Computed values

[HSE06] rubidium zinc arsenide RbZnAs (P-6m2): crystal density = 4.332 g/cc, mean nearest-neighbour distance = 2.869 Å, cell length a = 4.253 Å, lattice parameter c = 5.525 Å, average of the 12 shortest interatomic distances from the Rb site = 3.696 Å
[r2SCAN] Ga5As2Sb3 (Imm2): crystal density = 5.455 g/cc, mean nearest-neighbour distance = 2.529 Å, cell length a = 4.213 Å, b lattice parameter = 21.07 Å, lattice parameter c = 5.925 Å, average of the 4 shortest interatomic distances from the Ga site = 2.578 Å